| Formula | Space group | Case | Method | Remark | Defect formation energy E^f for a mid-gap Fermi level [eV] |
|---|---|---|---|---|---|
| BaMg2P2 | P-3m1 | Ba on Mg's site, in the growth that favours it most | r2SCAN+rVV10 with HSE06 band edges | - | 1.79 |
| K4Er3ScO8 | R-3m | Ba on K's site, site 9e at 0.5 0 0, in the growth that favours it most | r2SCAN with HSE06 band edges | further charges may be stable | -0.28 |
| HgCd$_{3}$Se$_{4}$ | P$\bar{4}$3m | Li at the Hg position, under the most favorable growth conditions for the defect | r2SCAN+rVV10 with HSE06 band edges | - | 0.41 |
| C$_{14}$H$_{14}$N$_{12}$O$_{6}$Zn | P$\bar{1}$ | H-site vacancy, 2i site, fractional coordinates 0.1, 0.56, 0.29, in equilibrium with the competing phases the host would decompose into | r2SCAN+rVV10 with HSE06 band edges | - | 1.30 |
| double perovskite La$_{2}$MgGeO$_{6}$ | - | H interstitial, under the most favorable growth conditions for the defect | r2SCAN with HSE06 band edges | - | 1.82 |
| Zn$_{2}$OS | I$\bar{4}$2d | H interstitial, under the most favorable growth conditions for the defect | r2SCAN with HSE06 band edges | further charges may be stable | 0.83 |
| CdSnSbP | Cc | P vacancy, in the growth that favours it most | r2SCAN+rVV10 with HSE06 band edges | further charges may be stable | 1.19 |
| Cs$_{2}$CdSn$_{3}$Se$_{8}$ | P2$_{1}$2$_{1}$2$_{1}$ | Cs-on-Cd antisite, under the most favorable growth conditions for the defect | r2SCAN+rVV10 with HSE06 band edges | - | 2.25 |